Computed values

crystal  space group  method  result
CsCeMnTe₃ (cesium cerium manganese telluride)  No. 63  r2SCAN+rVV10  shortest Mn–Te bond length 2.70 angstrom; shortest Ce–Te bond length 3.18 angstrom; shortest Cs–Te bond length 3.82 angstrom
Mn₂Pt₄Zn₃ intermetallic  No. 12  r2SCAN  shortest Zn–Zn bond length 2.54 angstrom; shortest Pt–Zn bond length 2.63 angstrom; shortest Mn–Pt bond length 2.66 angstrom
LaTe (lanthanum telluride)  No. 194  r2SCAN+rVV10  shortest La–Te bond length 3.25 angstrom
CaPdGaSn intermetallic  No. 160  r2SCAN  shortest Pd–Ga bond length 2.56 angstrom; shortest Pd–Sn bond length 2.77 angstrom; shortest Ca–Ga bond length 3.12 angstrom
BaSrCa₂Cu intermetallic  No. 123  r2SCAN  shortest Ca–Cu bond length 2.95 angstrom; shortest Sr–Cu bond length 3.06 angstrom; shortest Ba–Sr bond length 4.18 angstrom
CrFe₂AlB₄ (chromium iron aluminum boride)  No. 47  r2SCAN  shortest B–B bond length 1.73 angstrom; shortest Fe–B bond length 2.13 angstrom; shortest Cr–B bond length 2.23 angstrom; shortest Al–B bond length 2.25 angstrom
ErFe6Ge6  P6/mmm  r2SCAN  shortest Fe–Ge bond length 2.51 angstrom; shortest Ge–Ge bond length 2.52 angstrom; shortest Er–Ge bond length 2.81 angstrom
Mg₅CrSe₆ (magnesium chromium selenide)  No. 12  r2SCAN  shortest Cr–Se bond length 2.60 angstrom; shortest Mg–Se bond length 2.69 angstrom